TiMoN2 in Pmmn by r2SCAN → Mo–N nearest-neighbor distance 2.13 angstrom, Ti–N nearest-neighbor distance 2.13 angstrom
rhombohedral silicon oxide phosphate in R-3, point defect Cu<sub>i</sub> by r²SCAN with HSE06 band edges → luminescence band width at 300 K for capture of a hole by the defect with charge -1 0.85 eV